With r2SCAN, we obtain for Mn substituting for Cu at the (112)[1-10] symmetric tilt grain boundary in θ-CuAl2 (one solute atom per 0.83 nm²) (remark: not checked against measurements) a segregation energy from a substitutional site in bulk CuAl2 (negative if bound) (most stable site) of -0.36 eV.
Calculations on Si substituting for Al at the coincidence interface of Al-terminated θ-CuAl2(001) with two sheets of graphene (1.08 nm² per solute atom, 3:20 coincidence of surface unit cells, 15° in-plane rotation, strain in graphene of 3.5% and -0.4%) with RPBE+D4 (remark: not checked against measurements; an idealized interface, with no sites tried inside the graphene) yield a segregation energy from a substitutional site in bulk CuAl2 (negative if bound) (most stable site) of -0.10 eV.
Calculations on Cu substituting for Al at the coincidence interface of Al-terminated θ-CuAl2(001) with Ti(0001) (substituting for Al 3.9 Å from the interface plane, one antisite atom per 1.08 nm², matched at 3:15 surface cells, rotated by 15°, Ti strained by 0.1% and -3.6%) with r2SCAN (remark: not checked against measurements; an idealized interface, with no sites tried inside the Ti; the partner has distorted; may not be fully relaxed; the host has moments that may be an artifact; the interface was relaxed in a higher electronic state) yield a segregation energy from a substitutional site in bulk CuAl2 (negative if bound) of -0.28 eV.
Calculations on Si substituting for Al at the coincidence interface of Al-terminated θ-CuAl2(001) with O-terminated α-quartz SiO2(0001) (most open Al site, solute density 1/1.08 nm⁻², coincidence cell 3:5, twist 15°, ε(SiO₂) = 3.5%, -0.4%) with r2SCAN (remark: not checked against measurements; an idealized interface, with no sites tried inside the SiO2; the partner has distorted) yield a segregation energy from a substitutional site in bulk CuAl2 (negative if bound) of 0.00 eV.